Calculated properties

With r2SCAN+U, we obtain for MnVSbO6 (Pbcn) (at 600 K) a median speed (heat carriers along the worst direction) of 3.1 km/s and a median lifetime (heat carriers along the worst direction) of 11 ps.
Calculations on LaMg2NbN4 (Pmn21) (at 600 K) with DFT (r2SCAN) yield a median speed (heat carriers along the best direction) of 2.8 km/s and a median lifetime (heat carriers along the best direction) of 13 ps.